DFT results

According to r2SCAN+rVV10, antipolar ZrO2, orthorhombic, SG 61 (Pbca) (lattice-matched to the polar phase's (101) plane under +1% biaxial strain, in its own preferred orientation by energy) has an effective coordination number of Zr of 6.8, an average bond length of Zr of 2.158 Å, an effective coordination number of O of 3.4 and an average bond length of O of 2.156 Å.
According to r2SCAN+rVV10, antipolar orthorhombic (Pbca) ZrO2 with N on 3.12% of the anion sites and compensating vacancies on 1.56% of the O sites (clamped to the polar phase's (001) plane at -2% biaxial strain, in its own lowest orientation, Zr32O61N2 cell) has an effective coordination number of Zr of 6.7, an average bond length of Zr of 2.148 Å, an effective coordination number of O of 3.4, an average bond length of O of 2.146 Å, an effective coordination number of N of 3.8 and an average bond length of N of 2.133 Å.
According to r2SCAN+rVV10, tetragonal (P42/nmc) Hf0.5Zr0.5O2 with La on 6.25% of the cation sites and Ta on 6.25% of the cation sites (clamped to the polar phase's (001) plane at -2% biaxial strain, in its own lowest orientation, one quasi-random Hf14Zr14La2Ta2O64 cell) has an effective coordination number of Zr of 6.6.